Simulation summary

| compound | system | functional | remark | shortest bond length Al-Cl [Å] | longest bond length Al-Cl [Å] | shortest bond length Al-O (to the surface) [Å] | longest bond length Al-O (to the surface) [Å] | height above the adsorbate-free surface's top heavy atom [Å] |
|---|---|---|---|---|---|---|---|---|
| hydroxylated monoclinic ZrO2(001), with 7.5 bridging OH per nm² | Al atom (in AlCl2; bonded to 2 Cl, and to 3 O of the surface) of the adsorbed product of the step O-H* + AlCl3 → O-AlCl2* + HCl, coverage 0.93 per nm² | r2SCAN+rVV10 | the product may have lower forms | 2.15 | 2.31 | 1.80 | 1.94 | 0.7 |